compound & functional & remark & 0 K thermochemical limit for the reaction [eV] \\
\hline
gas-phase dissociative electron attachment e⁻ + Ir(C5Me5)(C2H4)2 → Ir(C5Me5)(C2H4)⁻ + C2H4 & B2GP-PLYP-D3(BJ)//ωB97X-D3(BJ) & not checked against measurements & 1.63 \\
gas-phase dissociative electron attachment e⁻ + YH(vinyl)2 → YH(vinyl)⁻ + C2H3 & r²SCAN-D4//ωB97X-D3(BJ) & not checked against measurements & 2.64 \\
gas-phase dissociative ionization e⁻ + IrCp(C2H4)(CO) → IrCp(CO) + C2H4⁺ + 2 e⁻ & B2GP-PLYP-D3(BJ)//ωB97X-D3(BJ) & not checked against measurements; a ground state's spin is unsure & 13.16 \\
gas-phase dissociative ionization e⁻ + TiCl(OMe) → Ti(OMe) + Cl⁺ + 2 e⁻ & ωB97M-V//ωB97X-D3(BJ) & not checked against measurements; a ground state's spin is unsure & 18.26 \\